Simulation summary

LaGaGeO5(0 1 1) [No. 55] | r2SCAN | E_surf: 1.22 J/m²
ZnGaGeN3(1 3 0) [No. 20] | r2SCAN | E_surf: 1.96 J/m²
V-Mn-Co-Al compound V2Mn5Co2Al3 [No. 119], (1 1 6) surface plane | r2SCAN | E_surf: 2.11 J/m²
manganese iron nickel boride MnFeNi2B4 [No. 25], (1 1 1) surface plane | r2SCAN | E_surf: 1.98 J/m²
Mo3C2 [C2/m], (20-1) surface | LDA | E_surf: 2.79 J/m²
nickel zinc germanide Ni3Zn3Ge4 [No. 229], (1 1 1) surface plane, nonmagnetic calculation | r2SCAN | E_surf: 1.08 J/m²
Ca-Mg-Cu-Zn compound Ca2Mg2Cu6Zn9 [No. 166], (01-15) surface plane | r2SCAN | E_surf: 1.09 J/m²
magnesium cadmium antimonide Mg3Cd5Sb8 [No. 1], (1 0 0) surface plane | r2SCAN+rVV10 | E_surf: 0.58 J/m²
V-W-Mo compound VWMo [No. 156], (01-12) surface plane | r2SCAN | E_surf: 3.43 J/m²
sodium barium copper antimonide NaBaCu2Sb2 [No. 164], (10-13) surface plane | r2SCAN+rVV10 (remark: perhaps lowered by a distortion) | E_surf: 0.68 J/m²
GeF4 (germanium tetrafluoride) [No. 139], (1 1 4) surface plane | r2SCAN+rVV10 | E_surf: 0.34 J/m²
AgNbO3 (silver niobate) [No. 12], (1 1 0) surface plane | r2SCAN | E_surf: 0.53 J/m²